Calculated properties

Within DFT-LDA, MoWSe2Te2 (space group P-6m2) (1 + 1 superlattice) is found to have an electron effective mass of 0.70 m_0.

Within WC, ordered Mg0.25Cd0.75Se (space group P-43m) is found to have an electron effective mass of 0.08 m_0.

Within DFT-LDA, Y2ScInN4 (space group R-3m) (1 + 1 superlattice) is found to have an electron effective mass of 0.39 m_0.

Al3AsSb2 (space group P3m1) was studied in revPBE+D3(BJ), where its electron effective mass equals 0.09 m_0.

ordered Mg0.25Cd0.25Zn0.5Te (space group P3m1) (m/n superlattice, m = 1, n = 1) was studied in PBE+U, where its electron effective mass equals 0.12 m_0.

Al2VSbO8 (space group P3m1) (m/n superlattice, m = 1, n = 1) was studied in MS2, where its electron effective mass equals 0.97 m_0.

BaSrTiSnO6 (space group P4mm) (1 + 1 superlattice) was studied in DFT-LDA (remark: doubtful), where its electron effective mass equals 0.62 m_0.

Within PBE+D3(BJ), ordered In0.75Ga0.25Se0.5S0.5 (space group P3m1) is found to have an electron effective mass of 0.11 m_0.